Calculated properties

- solid Al(C14H22N5)(Me)2 (C14H22N5 has SMILES Cc1cc(C)n(CC[N-]CCn2nc(C)cc2C)n1), molecular crystal, space group P21/c, 4 formula units per primitive cell: r2SCAN+rVV10//rev-vdW-DF2 (remark: the same calculation in rev-vdW-DF2 missed its lab check on differences between like compounds) static energy of sublimation ΔE_sub, phonons and molecular vibrations excluded 151.7 kJ/mol, ΔH_subl at 298 K (est., static energy less 2RT) 146.8 kJ/mol